Computed values

r2SCAN+rVV10 gives a t-ZrO2 (001) slab in vacuum (P42/nmc, 6 cation layers) (indexed on a 3.6 × 3.6 × 5.2 Å cell, with 1 H2O taken up on each face per 26 Å² cell) (remark: not checked against measurements; the film left that phase as it relaxed, and what it became depends on the search) an excess stress per face along the cell's 5.08 Å edge (positive if tensile) of -0.62 N/m, an excess stress per face perpendicular to the cell's 5.08 Å edge (positive if tensile) of 0.26 N/m and a magnitude of the shear excess stress per face along the cell's 5.08 Å edge of 1.63 N/m.